Calculated properties

TPSS run on In7Sb (space group P-6m2) (remark: doubtful) finished: electronic DOS in a window of about ±0.2 eV centered on the Fermi energy = 0.520 states/eV per atom